DFT results

[r2SCAN+rVV10] tetragonal Ba₃Sn₄F₂ (I4/mmm): total magnetic moment per atom = 0.00 μB/atom
[HSE06+D3] monoclinic SnS₂ (Pc): total magnetic moment per atom = 0.00 μB/atom
[r²SCAN] Sr4GeS5 (P21/m): total magnetic moment per atom = 0.00 μB/atom
[r²SCAN] trigonal YCd₂AuSe₄ (P-3m1): total magnetic moment per atom = 0.00 μB/atom
[r²SCAN] rhombohedral LaAcGa₂O₆ (R32): total magnetic moment per atom = 0.00 μB/atom
[GGA-PBE] orthorhombic LiPtCu (Cmmm): total magnetic moment per atom = 0.00 μB/atom
[r²SCAN] monoclinic HgWO₄ (P2/c): total magnetic moment per atom = 0.00 μB/atom
[r²SCAN] tetragonal BaPtCdIn₂ (I4mm): total magnetic moment per atom = 0.00 μB/atom
[r²SCAN] monoclinic Na₅H(OH)₄ (Cm): total magnetic moment per atom = 0.00 μB/atom
[r²SCAN] monoclinic K₄LiNb₃O₁₀ (Cm): total magnetic moment per atom = 0.00 μB/atom
[r²SCAN] cubic ThV₂Al₂₀ (Fd-3m): total magnetic moment per atom = 0.00 μB/atom
[r²SCAN] tetragonal Ba₂ZrNb₄O₉ (P4/mmm): total magnetic moment per atom = 0.00 μB/atom